crystal & case & method & remark & result \\
\hline
clean Si(100)-p(2×2) surface with asymmetric dimers & As atom (bonded to 3 H, and to Si of the surface) of intact adsorbed AsH3, adsorption density 0.85 nm⁻² & PBEsol ΔSCF on r²SCAN+rVV10 geometries & not checked against measurements; at best metastable, as a reacted form is lower & core-level As 3d5/2 binding-energy shift (relative to As bonded to 3 H in gaseous AsH3) -0.47 eV \\
bare In0.5Ga0.5As(110) & surface As atom (bonded to 2 Ga and In; 0.2 Å below the surface's top heavy atom; one of 3 alike) & HSE06 ΔSCF on r²SCAN+rVV10 geometries & its lab check passed, but had no case like this; the alloy is an ordered stand-in & core-level As 3d5/2 binding-energy shift (relative to the substrate's own line) -0.19 eV \\
gaseous triethoxyarsine (As(OEt)3) & As atom (bonded to 3 O), isolated, in vacuum & RPBE ΔSCF on r²SCAN+rVV10 geometries & its lab check passed, but lacked some of these elements & core-level As 3d5/2 binding-energy shift (relative to As bonded to 3 H in gaseous AsH3) 0.37 eV \\
bare GaAs(110) & surface As atom (bonded to H and 3 Ga; 0.4 Å below the adsorbate-free surface's top heavy atom) beside reacted HBr (split into Br (on Ga) and H (on As)), coverage 0.74 per nm² & PBEsol ΔSCF on r²SCAN+rVV10 geometries & its lab check passed, but had no case like this; other products may be lower & core-level As 3d5/2 binding-energy shift (relative to the substrate's own line) 0.71 eV \\
clean RuAl(110) & As atom (bonded to 3 H, and to Ru of the surface) of intact adsorbed AsH3, adsorption density 1.00 nm⁻² & r²SCAN ΔSCF on r²SCAN+rVV10 geometries & not checked against measurements; at best metastable, as a reacted form is lower & core-level As 3d5/2 binding-energy shift (relative to As bonded to 3 H in gaseous AsH3, after adding the adsorbate-free surface's work function) -1.78 eV; initial-state part of the As 3d5/2 shift (relative to As bonded to 3 H in gaseous AsH3, after adding the adsorbate-free surface's work function) 1.40 eV; final-state (screening) part of the As 3d5/2 shift (relative to As bonded to 3 H in gaseous AsH3, after adding the adsorbate-free surface's work function) -3.18 eV \\
Ir(111)-(2×2) with 0.25 ML of O in fcc sites & As atom (bonded to 3 H, and to Ir of the surface) of intact adsorbed AsH3, adsorption density 0.98 nm⁻² & r²SCAN ΔSCF on r²SCAN+rVV10 geometries & not checked against measurements & core-level As 3d5/2 binding-energy shift (relative to As bonded to 3 H in gaseous AsH3, after adding the adsorbate-free surface's work function) -0.75 eV; initial-state part of the As 3d5/2 shift (relative to As bonded to 3 H in gaseous AsH3, after adding the adsorbate-free surface's work function) 2.38 eV; final-state (screening) part of the As 3d5/2 shift (relative to As bonded to 3 H in gaseous AsH3, after adding the adsorbate-free surface's work function) -3.13 eV \\
clean Si-Co-Si trilayer-terminated CoSi$_{2}$(111) & As atom (bonded to 3 H, and to Co of the surface) of intact adsorbed AsH3, adsorption density 0.91 nm⁻² & PBEsol ΔSCF on r²SCAN+rVV10 geometries & not checked against measurements & core-level As 3d5/2 binding-energy shift (relative to As bonded to 3 H in gaseous AsH3, after adding the adsorbate-free surface's work function) -1.21 eV \\
clean amorphous InGaZnO$_{4}$ surface & As atom (bonded to 3 H, and to Zn of the surface) of intact adsorbed AsH3, adsorption density 0.86 nm⁻² & PBEsol ΔSCF on r²SCAN+rVV10 geometries & not checked against measurements; one small patch, and a learned potential made the glass & core-level As 3d5/2 binding-energy shift (relative to As bonded to 3 H in gaseous AsH3) 0.57 eV \\
bare, unpassivated (001) surface of the C54 polymorph of TiSi$_{2}$ & As atom (in AsH2; bonded to 2 H, and to Si and Ti of the surface) of reacted AsH3 (split into AsH2 (on Si and Ti) and H (on Si and Ti)), adsorption density 0.64 nm⁻² & PBEsol ΔSCF on r²SCAN+rVV10 geometries & not checked against measurements; the thin slab distorts; the surface is metastable, as it has a lower form; other products may be lower & core-level As 3d5/2 binding-energy shift (relative to As bonded to 3 H in gaseous AsH3, after adding the adsorbate-free surface's work function) -3.25 eV \\
gaseous triethylarsine (AsEt3) & As atom (bonded to 3 C), isolated molecule & PBEsol ΔSCF on r²SCAN+rVV10 geometries & its lab check passed, but lacked some of these elements & core-level As 3d5/2 binding-energy shift (relative to As bonded to 3 H in gaseous AsH3) -1.66 eV \\